First-principles data

| crystal | space group | case | theory | remark | result |
|---|---|---|---|---|---|
| GeS$_{2}$ in the amorphous state | - | one N2 molecule, most stable site in a single supercell, center 3.78 Å from the nearest unperturbed host atom, shortest guest–host distance d(N–S) = 3.28 Å | r2SCAN+rVV10 | not checked against measurements; a learned potential made the glass | solution energy (from the free gas, negative if bound) -0.29 eV; zero-point correction to the solution energy 0.02 eV |
| Ir interstitial in a-Nb$_{2}$O$_{5}$ | - | charge q = +1, E$_{F}$ − E$_{VBM}$ = E$_{g}$/2, mean of the per-cell minimum-energy sites | r2SCAN+rVV10 on r2SCAN geometries | not checked against measurements; a learned potential made the glass; the glass settled further in some cells | solution energy (against bulk Ir) 1.32 eV; solution energy (against a free Ir atom) -6.26 eV |
| tungsten mononitride (WN) | Pm$\bar{3}$m | S bound to the N vacancy, S with 4 W and 8 N neighbors, including N vacancy formation, chemical potentials from gaseous S$_{2}$ for S and the pure element for N | r2SCAN | not checked against measurements | solution energy (without zero-point energy) 1.95 eV; solution energy (with zero-point energy) 2.01 eV |
| molybdenum mononitride (MoN) | Pnma | O bound to the N vacancy, O neighbouring 6 Mo and 3 N, vacancy creation included, O from H$_{2}$O precursor giving off H$_{2}$, N removed to its elemental phase | r2SCAN | not checked against measurements; the defect's cell may have distorted, which slightly raises its energy | solution energy (without zero-point energy) 1.03 eV; solution energy (with zero-point energy) 0.80 eV |